Calculated properties

DFT-r2SCAN predicts that Ra2OSe (Pmmn) has a volume of 33 Å³/atom.